Simulation summary

Task: estimate the AMSET without the carriers' screening of phonons (r2SCAN's bands fitted to HSE06's, with spin-orbit coupling) result for Na3As-type K3Sb.
Answer: electron mobility at 600 K (AMSET) 45 cm²/(V s), peak n-type thermoelectric power factor S²σ at 600 K from AMSET 2.5 μW/(cm K²), AMSET thermopower at n = 10¹⁹ cm⁻³ and T = 600 K -188 uV/K, zT_max (n-type, 600 K, assumed κ_lat) 0.13, AMSET-calculated n-type mobility at 600 K along the axis with the second-highest mobility 40 cm²/(V s) and polar optical phonon scattering rate of electrons in the pure crystal at 600 K 191.3 per ps

Task: estimate the AMSET without the carriers' screening of phonons (r2SCAN's bands fitted to HSE06's, with spin-orbit coupling) result for SbS2 (space group C2/m).
Answer: electron mobility at 600 K (AMSET) 12 cm²/(V s), peak n-type thermoelectric power factor S²σ at 600 K from AMSET 7.2 μW/(cm K²), AMSET thermopower at n = 10¹⁹ cm⁻³ and T = 600 K -392 uV/K, zT_max (n-type, 600 K, assumed κ_lat) 0.36, AMSET-calculated n-type mobility at 600 K along the axis with the second-highest mobility 8 cm²/(V s) and polar optical phonon scattering rate of electrons in the pure crystal at 600 K 250.6 per ps

Q: What does AMSET without the carriers' screening of phonons (r2SCAN's bands fitted to HSE06's, with spin-orbit coupling) give for HfH2S (space group P-3m1) (temperature: 600, bands: hse06, carriers: electrons, doping: 19)?
A: The electron mobility at 600 K (AMSET) is 8 cm²/(V s), the AMSET-calculated n-type mobility at 600 K along the axis with the second-highest mobility is 9 cm²/(V s), the Fröhlich scattering fraction for electrons in the impurity-free crystal at 600 K is 73 %, the polar optical phonon scattering rate of electrons in the pure crystal at 600 K is 76.0 per ps, the electron mobility at n = 10¹⁹ cm⁻³ and 600 K (AMSET) is 6 cm²/(V s) and the electrical conductivity σ calculated with AMSET for 10¹⁹ cm⁻³ electron doping at 600 K is 10 S/cm.

Task: estimate the AMSET without the carriers' screening of phonons (r2SCAN's bands fitted to HSE06's, with spin-orbit coupling) result for CuLaBaTe3 (space group Pnma).
Answer: electron mobility at 600 K (AMSET) 16 cm²/(V s), peak n-type thermoelectric power factor S²σ at 600 K from AMSET 3.8 μW/(cm K²), AMSET thermopower at n = 10¹⁹ cm⁻³ and T = 600 K -306 uV/K, zT_max (n-type, 600 K, assumed κ_lat) 0.19, AMSET-calculated n-type mobility at 600 K along the axis with the second-highest mobility 11 cm²/(V s) and polar optical phonon scattering rate of electrons in the pure crystal at 600 K 220.0 per ps

Task: estimate the AMSET without the carriers' screening of phonons (r2SCAN's bands fitted to HSE06's, with spin-orbit coupling) result for defect chalcopyrite Ga2HgS4 (space group I-4).
Answer: electron mobility at 600 K (AMSET) 44 cm²/(V s), peak n-type thermoelectric power factor S²σ at 600 K from AMSET 2.9 μW/(cm K²), AMSET thermopower at n = 10¹⁹ cm⁻³ and T = 600 K -205 uV/K, zT_max (n-type, 600 K, assumed κ_lat) 0.15, AMSET-calculated n-type mobility at 600 K along the axis with the second-highest mobility 47 cm²/(V s) and polar optical phonon scattering rate of electrons in the pure crystal at 600 K 160.6 per ps

Task: estimate the AMSET without the carriers' screening of phonons (r2SCAN's bands fitted to HSE06's, with spin-orbit coupling) result for InSbS3 (space group P21/m).
Answer: electron mobility at 600 K (AMSET) 22 cm²/(V s), peak n-type thermoelectric power factor S²σ at 600 K from AMSET 5.4 μW/(cm K²), AMSET thermopower at n = 10¹⁹ cm⁻³ and T = 600 K -310 uV/K, zT_max (n-type, 600 K, assumed κ_lat) 0.27, AMSET-calculated n-type mobility at 600 K along the axis with the second-highest mobility 10 cm²/(V s) and polar optical phonon scattering rate of electrons in the pure crystal at 600 K 190.6 per ps

Q: What does AMSET without the carriers' screening of phonons (r2SCAN's bands fitted to HSE06's, with spin-orbit coupling) give for ZrRb2Te3 (space group P21/c)?
A: The electron mobility at 600 K (AMSET) is 7 cm²/(V s), the peak n-type thermoelectric power factor S²σ at 600 K from AMSET is 4.2 μW/(cm K²), the AMSET thermopower at n = 10¹⁹ cm⁻³ and T = 600 K is -394 uV/K, the zT_max (n-type, 600 K, assumed κ_lat) is 0.22, the AMSET-calculated n-type mobility at 600 K along the axis with the second-highest mobility is 2 cm²/(V s) and the polar optical phonon scattering rate of electrons in the pure crystal at 600 K is 321.3 per ps.

Q: What does AMSET without the carriers' screening of phonons (r2SCAN's bands fitted to HSE06's, with spin-orbit coupling) give for CuGaSiSe4 (space group I-4)?
A: The electron mobility at 600 K (AMSET) is 105 cm²/(V s), the peak n-type thermoelectric power factor S²σ at 600 K from AMSET is 8.2 μW/(cm K²), the AMSET thermopower at n = 10¹⁹ cm⁻³ and T = 600 K is -229 uV/K, the zT_max (n-type, 600 K, assumed κ_lat) is 0.33, the AMSET-calculated n-type mobility at 600 K along the axis with the second-highest mobility is 127 cm²/(V s) and the polar optical phonon scattering rate of electrons in the pure crystal at 600 K is 57.7 per ps.

Q: What does AMSET without the carriers' screening of phonons (r2SCAN's bands fitted to HSE06's, with spin-orbit coupling) give for AgCd2GaS4 (space group Pmn21)?
A: The electron mobility at 600 K (AMSET) is 79 cm²/(V s), the peak n-type thermoelectric power factor S²σ at 600 K from AMSET is 3.5 μW/(cm K²), the AMSET thermopower at n = 10¹⁹ cm⁻³ and T = 600 K is -183 uV/K, the zT_max (n-type, 600 K, assumed κ_lat) is 0.18, the AMSET-calculated n-type mobility at 600 K along the axis with the second-highest mobility is 77 cm²/(V s) and the polar optical phonon scattering rate of electrons in the pure crystal at 600 K is 104.7 per ps.

Task: estimate the AMSET without the carriers' screening of phonons (r2SCAN's bands fitted to HSE06's, with spin-orbit coupling) result for Li4Ca3P4 (space group Immm).
Answer: electron mobility at 600 K (AMSET) 13 cm²/(V s), peak n-type thermoelectric power factor S²σ at 600 K from AMSET 8.5 μW/(cm K²), AMSET thermopower at n = 10¹⁹ cm⁻³ and T = 600 K -388 uV/K, zT_max (n-type, 600 K, assumed κ_lat) 0.38, AMSET-calculated n-type mobility at 600 K along the axis with the second-highest mobility 8 cm²/(V s) and polar optical phonon scattering rate of electrons in the pure crystal at 600 K 229.2 per ps

Task: estimate the AMSET without the carriers' screening of phonons (r2SCAN's bands fitted to HSE06's, with spin-orbit coupling) result for Ba3AsP2 (space group P-62m).
Answer: electron mobility at 600 K (AMSET) 19 cm²/(V s), peak n-type thermoelectric power factor S²σ at 600 K from AMSET 7.3 μW/(cm K²), AMSET thermopower at n = 10¹⁹ cm⁻³ and T = 600 K -306 uV/K, zT_max (n-type, 600 K, assumed κ_lat) 0.23, AMSET-calculated n-type mobility at 600 K along the axis with the second-highest mobility 8 cm²/(V s) and polar optical phonon scattering rate of electrons in the pure crystal at 600 K 188.1 per ps